r2SCAN with spin–orbit coupling run on FeCo3Ge (Cmcm) finished: orbital moments (spins along c, Fe) = 0.048 μB, orbital moments (spins along a, Fe) = 0.048 μB
r2SCAN meta-GGA run on La9ScMg2 (P4/mmm) finished: field gradient Vzz (Sc) = -0.42 ×10²¹ V/m², field gradient's asymmetry (Sc) = 0.00, quadrupole coupling size (Sc) = 2.22 MHz, highest NQR line (Sc) = 0.476 MHz
r2SCAN meta-GGA run on Ca8IrBi2 (C2/m) finished: mean Bader basin volume (Ca) = 19.8 Å³, mean Bader basin volume (Ir) = 71.9 Å³, mean Bader basin volume (Bi) = 61.6 Å³
r2SCAN meta-GGA run on ZrIrPdGa (I-4m2), Mössbauer signal from 193Ir nuclei finished: quadrupole splitting (Ir) = -1.96 mm/s, field gradient Vzz (Ir) = -12.7 ×10²¹ V/m², field gradient's asymmetry (Ir) = 0.00
r2SCAN meta-GGA run on Y3IrSe2 (Fddd), Mössbauer signal from 193Ir nuclei finished: quadrupole splitting (Ir) = -0.77 mm/s, field gradient Vzz (Ir) = -5.01 ×10²¹ V/m², field gradient's asymmetry (Ir) = 0.15
r2SCAN with spin–orbit coupling run on TiV4Fe5 (P4/mmm) finished: magnetic anisotropy constant = -0.032 MJ/m³, magnetic anisotropy energy = -0.0029 meV per magnetic atom
r2SCAN meta-GGA run on LaMg2Co (Cmcm) finished: Curie Weiss temperature = 269 K
r2SCAN meta-GGA run on Y5AlSi2 (I4/mcm) finished: energy above hull = 18 meV/atom, cohesive energy = 4.82 eV/atom, states at Fermi level = 0.54 per eV per atom, unenhanced Sommerfeld coefficient = 10.24 mJ/(mol K²)